{"formula": "Sr2AuCuP2", "sg": "P-6m2, No. 187", "xc": "GGA-PBEsol", "ΔE_f [eV atom⁻¹]": -0.9}
{"formula": "TiFeSi", "sg": "P63/mmc", "xc": "r²SCAN", "remark": "doubtful: it includes the strain energy of another functional's geometry", "ΔE_f [eV atom⁻¹]": -0.4}
{"formula": "Sc4AuNi2Zn", "sg": "R-3m, No. 166", "xc": "GGA-PBEsol", "ΔE_f [eV atom⁻¹]": -0.5}
{"formula": "bismuth orthotantalate", "sg": "Cmc2_1, No. 36", "xc": "r²SCAN", "ΔE_f [eV atom⁻¹]": -2.4}
{"formula": "Sr2SnMg2Se5", "sg": "I4mm, No. 107", "xc": "r2SCAN-L", "remark": "doubtful: it includes the strain energy of another functional's geometry", "ΔE_f [eV atom⁻¹]": -1.4}
{"formula": "CsBH2F2", "sg": "P-4m2, No. 115", "case": "ordering with Pmm2 symmetry, 67% of pairs unlike", "xc": "RPA@r2SCAN", "ΔE_f [eV atom⁻¹]": -1.8}
{"formula": "FeWP2", "sg": "P-6m2, No. 187", "xc": "GGA-PBEsol", "ΔE_f [eV atom⁻¹]": -0.5}
{"formula": "dehydroxylated pyrophyllite (Al2Si4O11)", "sg": "P-1", "xc": "r2SCAN+D4", "remark": "doubtful: it includes the strain energy of another functional's geometry", "ΔE_f [eV atom⁻¹]": -3.1}
{"formula": "CoAuAgIn", "sg": "F-43m, No. 216", "xc": "BLYP", "remark": "not the ground state", "ΔE_f [eV atom⁻¹]": 0.2}
{"formula": "PdAg2F5", "sg": "C2/m", "xc": "vdW-DF-cx", "remark": "doubtful: it includes the strain energy of another functional's geometry", "ΔE_f [eV atom⁻¹]": -1.2}
{"formula": "Cu2SnSeTe2", "sg": "Cmc2_1, No. 36", "xc": "r²SCAN", "ΔE_f [eV atom⁻¹]": -0.2}
{"formula": "BeZn3S3Se", "sg": "Cm, No. 8", "xc": "GGA-PBEsol", "ΔE_f [eV atom⁻¹]": -0.8}